First-principles data

BaMgGaSn2 (No. 119); r²SCAN; shear elastic modulus 11.3 GPa; modulus of elasticity in tension 31.0 GPa; Poisson ratio (ν) 0.37; ρ 5.44 g cm⁻³; bulk modulus (K) 40.5 GPa; universal elastic anisotropy index 0.54
Pd2InF8 (C2/m); r2SCAN+rVV10; shear elastic modulus 20.4 GPa; modulus of elasticity in tension 54.7 GPa; Poisson ratio (ν) 0.34; ρ 5.46 g cm⁻³; bulk modulus (K) 48.9 GPa; universal elastic anisotropy index 3.5
HfCrRuAl (No. 216); r²SCAN; shear elastic modulus 106 GPa; modulus of elasticity in tension 263 GPa; Poisson ratio (ν) 0.24; ρ 9.62 g cm⁻³; bulk modulus (K) 169 GPa; universal elastic anisotropy index 0.15
LaRuGe3 (No. 107); r²SCAN; shear elastic modulus 52.5 GPa; modulus of elasticity in tension 135 GPa; Poisson ratio (ν) 0.29; ρ 7.63 g cm⁻³; bulk modulus (K) 105 GPa; universal elastic anisotropy index 0.06
Hf2ON2 (P1); r²SCAN; shear elastic modulus 109 GPa; modulus of elasticity in tension 281 GPa; Poisson ratio (ν) 0.29; ρ 10.5 g cm⁻³; bulk modulus (K) 226 GPa; universal elastic anisotropy index 0.03
HfTiRuRh (No. 216); r²SCAN; shear elastic modulus 51.0 GPa; modulus of elasticity in tension 141 GPa; Poisson ratio (ν) 0.39; ρ 11.3 g cm⁻³; bulk modulus (K) 205 GPa; universal elastic anisotropy index 0.72
C26H16CuN4O4 (No. 2); r2SCAN+rVV10; shear elastic modulus 7.9 GPa; modulus of elasticity in tension 20.8 GPa; Poisson ratio (ν) 0.32; ρ 1.62 g cm⁻³; bulk modulus (K) 11.9 GPa; universal elastic anisotropy index 29
Ba7Al13 (No. 164); r²SCAN; shear elastic modulus 30.1 GPa; modulus of elasticity in tension 72.0 GPa; Poisson ratio (ν) 0.20; ρ 3.99 g cm⁻³; bulk modulus (K) 39.5 GPa; universal elastic anisotropy index 0.07; vs experimental value: density = 3.87 g/cm³ (single crystal, measured density)
NiTeO3 (Pnma); r2SCAN+U; shear elastic modulus 66.2 GPa; modulus of elasticity in tension 166 GPa; Poisson ratio (ν) 0.26; ρ 6.63 g cm⁻³; bulk modulus (K) 114 GPa; universal elastic anisotropy index 0.19
Co5Ir3 (No. 65); r²SCAN; shear elastic modulus 111 GPa; modulus of elasticity in tension 289 GPa; Poisson ratio (ν) 0.30; ρ 14.5 g cm⁻³; bulk modulus (K) 240 GPa; universal elastic anisotropy index 0.76
Ca4Zn2In (No. 166); r²SCAN; shear elastic modulus 15.0 GPa; modulus of elasticity in tension 38.0 GPa; Poisson ratio (ν) 0.27; ρ 3.34 g cm⁻³; bulk modulus (K) 27.3 GPa; universal elastic anisotropy index 0.64
LuCo3B2 (No. 191); r²SCAN; shear elastic modulus 144 GPa; modulus of elasticity in tension 356 GPa; Poisson ratio (ν) 0.23; ρ 9.89 g cm⁻³; bulk modulus (K) 221 GPa; universal elastic anisotropy index 0.10
Na6MgBr8 (Fm-3m); r2SCAN+rVV10; shear elastic modulus 13.1 GPa; modulus of elasticity in tension 32.6 GPa; Poisson ratio (ν) 0.24; ρ 3.31 g cm⁻³; bulk modulus (K) 21.2 GPa; universal elastic anisotropy index 0.30
HfNi12Ga3 (No. 123); r²SCAN; shear elastic modulus 93.8 GPa; modulus of elasticity in tension 244 GPa; Poisson ratio (ν) 0.30; ρ 9.89 g cm⁻³; bulk modulus (K) 202 GPa; universal elastic anisotropy index 0.77
Ba2Au6ZnSn (C2/m); r²SCAN; shear elastic modulus 15.6 GPa; modulus of elasticity in tension 43.1 GPa; Poisson ratio (ν) 0.38; ρ 10.5 g cm⁻³; bulk modulus (K) 57.8 GPa; universal elastic anisotropy index 5.2
Sn2SeS (P21/m); r2SCAN+rVV10; shear elastic modulus 20.5 GPa; modulus of elasticity in tension 50.6 GPa; Poisson ratio (ν) 0.23; ρ 5.59 g cm⁻³; bulk modulus (K) 29.8 GPa; universal elastic anisotropy index 1.6
TbIr3B2 (P6/mmm); r²SCAN; shear elastic modulus 135 GPa; modulus of elasticity in tension 346 GPa; Poisson ratio (ν) 0.28; ρ 15.7 g cm⁻³; bulk modulus (K) 264 GPa; universal elastic anisotropy index 0.45
GeSi2As3 (No. 12); r2SCAN+rVV10; shear elastic modulus 23.6 GPa; modulus of elasticity in tension 57.0 GPa; Poisson ratio (ν) 0.21; ρ 4.22 g cm⁻³; bulk modulus (K) 21.9 GPa; universal elastic anisotropy index 4.8
Ta3V8W (No. 156); r²SCAN; shear elastic modulus 79.1 GPa; modulus of elasticity in tension 212 GPa; Poisson ratio (ν) 0.34; ρ 10.7 g cm⁻³; bulk modulus (K) 220 GPa; universal elastic anisotropy index 0.05
Zr4InPN2 (No. 187); r²SCAN; shear elastic modulus 99.5 GPa; modulus of elasticity in tension 247 GPa; Poisson ratio (ν) 0.24; ρ 6.83 g cm⁻³; bulk modulus (K) 159 GPa; universal elastic anisotropy index 0.05
Ti5Sb3P (P63/mcm); r²SCAN; shear elastic modulus 64.7 GPa; modulus of elasticity in tension 165 GPa; Poisson ratio (ν) 0.27; ρ 6.66 g cm⁻³; bulk modulus (K) 120 GPa; universal elastic anisotropy index 0.13
Ba2AlRuO6 (No. 166); r²SCAN; shear elastic modulus 69.6 GPa; modulus of elasticity in tension 178 GPa; Poisson ratio (ν) 0.28; ρ 6.35 g cm⁻³; bulk modulus (K) 137 GPa; universal elastic anisotropy index 0.48
WO(AsO4) (No. 15); r2SCAN+U; shear elastic modulus 53.5 GPa; modulus of elasticity in tension 131 GPa; Poisson ratio (ν) 0.22; ρ 6.13 g cm⁻³; bulk modulus (K) 50.3 GPa; universal elastic anisotropy index 4.5
K2ZnTe2 (No. 72); r2SCAN+rVV10; shear elastic modulus 9.2 GPa; modulus of elasticity in tension 24.0 GPa; Poisson ratio (ν) 0.31; ρ 3.81 g cm⁻³; bulk modulus (K) 20.8 GPa; universal elastic anisotropy index 1.2
C9H10N4S2 (P-1); r2SCAN+rVV10; shear elastic modulus 4.9 GPa; modulus of elasticity in tension 12.9 GPa; Poisson ratio (ν) 0.31; ρ 1.54 g cm⁻³; bulk modulus (K) 10.8 GPa; universal elastic anisotropy index 3.2
ordered Hf1.5Ti0.5Pd (No. 99); r²SCAN; shear elastic modulus 57.7 GPa; modulus of elasticity in tension 153 GPa; Poisson ratio (ν) 0.32; ρ 11.9 g cm⁻³; bulk modulus (K) 144 GPa; universal elastic anisotropy index 0.98
Ca2Au2Zn3 (No. 12); r²SCAN; shear elastic modulus 23.0 GPa; modulus of elasticity in tension 61.6 GPa; Poisson ratio (ν) 0.34; ρ 7.88 g cm⁻³; bulk modulus (K) 60.6 GPa; universal elastic anisotropy index 1.8
C8H11Cl2CuN2 (P-1); r2SCAN+rVV10; shear elastic modulus 8.4 GPa; modulus of elasticity in tension 21.7 GPa; Poisson ratio (ν) 0.30; ρ 1.88 g cm⁻³; bulk modulus (K) 16.7 GPa; universal elastic anisotropy index 1.7
SrRu2SiP (No. 107); r²SCAN; shear elastic modulus 69.6 GPa; modulus of elasticity in tension 164 GPa; Poisson ratio (ν) 0.18; ρ 6.43 g cm⁻³; bulk modulus (K) 69.5 GPa; universal elastic anisotropy index 1.5
BaTbAgS3 (No. 12); r2SCAN+rVV10; shear elastic modulus 31.2 GPa; modulus of elasticity in tension 80.6 GPa; Poisson ratio (ν) 0.29; ρ 5.65 g cm⁻³; bulk modulus (K) 64.2 GPa; universal elastic anisotropy index 0.27
Y3Au4Al2 (No. 38); r²SCAN; shear elastic modulus 26.8 GPa; modulus of elasticity in tension 74.0 GPa; Poisson ratio (ν) 0.38; ρ 9.75 g cm⁻³; bulk modulus (K) 103 GPa; universal elastic anisotropy index 6.9
V3Mo2B6 (No. 65); r²SCAN; shear elastic modulus 223 GPa; modulus of elasticity in tension 538 GPa; Poisson ratio (ν) 0.21; ρ 6.76 g cm⁻³; bulk modulus (K) 305 GPa; universal elastic anisotropy index 0.05